Calculations on Ga5AlP4As2 (Cm) with PET-OMat-S (machine-learned potential) yield a lowest zone-centre optic mode frequency (negative when imaginary) of 69.31 1/cm.
Calculations on Cs2Ca2PAs (P4mm) with SevenNet-l3i5 (machine-learned potential) yield a modulus of rigidity (Hill average) of 7.89 GPa, a Hill-averaged Young's modulus of 20.15 GPa, a second-order elastic constant C11 of 35.22 GPa, a second-order elastic constant C12 of 10.45 GPa, a second-order elastic constant C13 of 10.37 GPa and a second-order elastic constant C33 of 14.94 GPa.
With DFT (LDA), we obtain for MoCuAl₄ (I4/mmm) an electronic DOS in a window of about ±0.4 eV centered on the Fermi energy of 0.175 states/eV per atom.
With DFT (r2SCAN), we obtain for a neutral Sr-on-Mg antisite (next to 8 Mg and 2 Pt) in SrMg11Pt (P-1) (26-atom cell) an avg. 1NN radial relaxation around the defect (+ outward, − inward) of 0.181 Å and a largest displacement magnitude among host-lattice atoms of 0.229 Å.